First-principles data

When Co8IrTa2Ti (No. 8) (+2% biaxial strain in the (001) plane) is calculated with PET-OMat-S (machine-learned potential), the cell volume per atom is 12.6 Å3/atom.
We ran DFT (LDA) on WC-type HfS (P-6m2) and found that its elastic stiffness c44 is 168.9 GPa, its VRH Poisson's ratio is 0.250, its longitudinal wave velocity of the polycrystalline aggregate is 5.523 km s⁻¹, its isotropic aggregate VS is 3.188 km s⁻¹ and its Debye temperature (elastic) is 415.8 K.
We ran DFT (PBEsol) on YAlN2 (R-3m) and found that its orientationally averaged effective hole mass (harmonic average) is 0.443 m₀, its isotropic shear modulus μ (Hill approximation) is 100.9 GPa, its VRH Young's modulus is 258.9 GPa, its elastic stiffness c11 is 349.9 GPa and its elastic stiffness c12 is 138.6 GPa.
When HgK4P2 (No. 166) is calculated with DFT (PBEsol), the frequency of the lowest Γ-point optical mode (negative values denote imaginary frequencies) is 51.79 1/cm.